First-principles data

[PET-OMat-S (machine-learned potential)] In5GaNAs5 (Cm), -0.75% uniaxial strain along [001]: E_strained − E_unstrained = 0.252 meV/atom, uniaxial stress σ (positive in tension) = -0.417 GPa
[DFT (PBEsol)] WTi3CN3 (P3m1), ε_[11-20] = +1%, uniaxial: N(E) within ~0.2 eV of EF = 0.674 states/eV per atom
[SevenNet-0 (machine-learned potential)] Bi4AsO4I (C2/m): heat of formation = -0.87 eV per atom
[MACE-MPA-0 (machine-learned potential)] Sc2TaNbO8 (C2): compression modulus = 145 GPa